Calculated properties

Au1 Cu1 in P6̄m2, No. 187 by sX-LDA -> calculated energy gap 0.0 eV
Mg2 Se1 Te1 in R3̄m, No. 166, (0001) plane strained biaxially by -2.4%, remaining dimensions unchanged by HSEsol -> calculated energy gap 1.0 eV
Ti3VC2P2 in P3m1 by HSE -> calculated energy gap 0.0 eV
As1 Ru1 Se1 in P2₁/c, No. 14, at the lattice parameters of FeAsSe by PBEsol+U -> calculated energy gap 0.8 eV
In6PAs5 in C222 by GGA-PBEsol -> calculated energy gap 0.0 eV
Mg5 Sc3 in I4/mmm, No. 139 by MS2 -> calculated energy gap 0.0 eV
SrC₂-I, +1.2% isotropic strain within the (110) plane by PBEsol0 -> calculated energy gap 3.6 eV
O3 Sn1 Sr1 in Cmcm, No. 63 by HISS -> calculated energy gap 5.1 eV; vs experiment: O3 Sn1 Sr1 (Pnma): band gap = 4.0 eV (approximate value)